Computed values

Sn7Ge16WO48 in C2, monoclinic
functional: r2SCAN
crystallographic density Dx: 5.12 g/cm^3
decomposition energy (negative if stable): 97 meV atom⁻¹
cohesive energy per atom: 4.94 eV atom⁻¹

Ba6Ga2O8(O2) in I4/m, tetragonal
functional: r2SCAN
crystallographic density Dx: 5.79 g/cm^3
decomposition energy (negative if stable): 28 meV atom⁻¹
cohesive energy per atom: 5.10 eV atom⁻¹

ScMoO4 in P2/c, monoclinic
functional: r2SCAN+U
crystallographic density Dx: 5.04 g/cm^3
decomposition energy (negative if stable): 30 meV atom⁻¹

AgCd8Zn7Sn16Sb32 in P-4, tetragonal
functional: r2SCAN+rVV10
crystallographic density Dx: 5.75 g/cm^3
decomposition energy (negative if stable): 14 meV atom⁻¹
cohesive energy per atom: 2.71 eV atom⁻¹
total density of states (TDOS) at EF: 0.14 per eV per atom

Pb3TiO5 in P21, monoclinic
functional: r2SCAN+rVV10
crystallographic density Dx: 8.02 g/cm^3
decomposition energy (negative if stable): 47 meV atom⁻¹
cohesive energy per atom: 5.13 eV atom⁻¹

NaAgGa2O4 in I-4
functional: r2SCAN
crystallographic density Dx: 5.24 g/cm^3
decomposition energy (negative if stable): 49 meV atom⁻¹
cohesive energy per atom: 4.32 eV atom⁻¹

Al2Si2O7 in C2/m, monoclinic
functional: r2SCAN
crystallographic density Dx: 3.43 g/cm^3
decomposition energy (negative if stable): 81 meV atom⁻¹
cohesive energy per atom: 6.38 eV atom⁻¹
lab value: Al2Si2O7 (metakaolinite): density = 2.6 g/cm³ (298 K)

MoIrSi in Pnma, orthorhombic
functional: r2SCAN
crystallographic density Dx: 12.35 g/cm^3
decomposition energy (negative if stable): -35 meV atom⁻¹
cohesive energy per atom: 6.37 eV atom⁻¹
total density of states (TDOS) at EF: 0.27 per eV per atom

Ca2Pd3AuSi4 in P-4m2
functional: r2SCAN
crystallographic density Dx: 6.65 g/cm^3
decomposition energy (negative if stable): 1 meV atom⁻¹
cohesive energy per atom: 4.59 eV atom⁻¹
total density of states (TDOS) at EF: 0.45 per eV per atom

PdAs2 in Pnnm, orthorhombic
functional: r2SCAN
crystallographic density Dx: 7.53 g/cm^3
decomposition energy (negative if stable): 22 meV atom⁻¹
cohesive energy per atom: 3.60 eV atom⁻¹
total density of states (TDOS) at EF: 0.26 per eV per atom
lab value: PdAs2 (pyrite, Pa-3): density = 7.93 g/cm³ (single crystal, calculated from the measured unit cell)

Hf2BBi in P63/mmc, hexagonal
functional: PBEsol
crystallographic density Dx: 12.77 g/cm^3
decomposition energy (negative if stable): 5 meV atom⁻¹
total density of states (TDOS) at EF: 0.44 per eV per atom

Ga2SiS in I-42d
functional: r2SCAN+rVV10
crystallographic density Dx: 3.89 g/cm^3
decomposition energy (negative if stable): 55 meV atom⁻¹
cohesive energy per atom: 3.81 eV atom⁻¹

NaCaLuF6 in Imm2, orthorhombic
functional: r2SCAN
crystallographic density Dx: 5.02 g/cm^3
decomposition energy (negative if stable): 23 meV atom⁻¹
cohesive energy per atom: 5.45 eV atom⁻¹

lautite (CuAsS) in Pnma, orthorhombic
functional: r2SCAN
crystallographic density Dx: 4.91 g/cm^3
decomposition energy (negative if stable): -13 meV atom⁻¹
cohesive energy per atom: 3.47 eV atom⁻¹
lab value: CuAsS (lautite, Pna21): density = 4.878 g/cm³ (from X-ray cell)

trigonal FeGa2S4
functional: r2SCAN+rVV10
crystallographic density Dx: 3.85 g/cm^3
decomposition energy (negative if stable): 27 meV atom⁻¹

Ba3VO6 in Cmc21, orthorhombic
functional: r2SCAN+U
crystallographic density Dx: 4.69 g/cm^3
decomposition energy (negative if stable): 99 meV atom⁻¹

Pb5Hf3Ti2O15 in Cm, monoclinic
functional: r2SCAN
crystallographic density Dx: 9.25 g/cm^3
cohesive energy per atom: 6.07 eV atom⁻¹

Ta2PtTe7 in C2/m, monoclinic
functional: r2SCAN+D4
crystallographic density Dx: 8.57 g/cm^3
decomposition energy (negative if stable): 8 meV atom⁻¹
total density of states (TDOS) at EF: 0.15 per eV per atom

SrIrO3 in Cmcm
functional: r2SCAN
crystallographic density Dx: 8.86 g/cm^3
decomposition energy (negative if stable): -13 meV atom⁻¹
cohesive energy per atom: 5.33 eV atom⁻¹
total density of states (TDOS) at EF: 0.27 per eV per atom

ScTi in Pbcm, orthorhombic
functional: r2SCAN+rVV10
crystallographic density Dx: 3.62 g/cm^3
decomposition energy (negative if stable): 51 meV atom⁻¹
cohesive energy per atom: 4.51 eV atom⁻¹
total density of states (TDOS) at EF: 0.30 per eV per atom

La3Co2Al3 in C2/m, monoclinic
functional: r2SCAN
crystallographic density Dx: 5.74 g/cm^3
decomposition energy (negative if stable): 60 meV atom⁻¹
cohesive energy per atom: 4.34 eV atom⁻¹
total density of states (TDOS) at EF: 0.49 per eV per atom

Li7Mo12S16 in P1, triclinic
functional: r2SCAN
crystallographic density Dx: 4.82 g/cm^3
decomposition energy (negative if stable): 4 meV atom⁻¹
cohesive energy per atom: 4.65 eV atom⁻¹
total density of states (TDOS) at EF: 0.28 per eV per atom

Sr2Pd in Pnma, orthorhombic
functional: r2SCAN
crystallographic density Dx: 4.77 g/cm^3
decomposition energy (negative if stable): 51 meV atom⁻¹
cohesive energy per atom: 2.97 eV atom⁻¹
total density of states (TDOS) at EF: 0.37 per eV per atom

Sc4Hf3O12 in P-1, triclinic
functional: r2SCAN
crystallographic density Dx: 6.84 g/cm^3
decomposition energy (negative if stable): 17 meV atom⁻¹
cohesive energy per atom: 7.47 eV atom⁻¹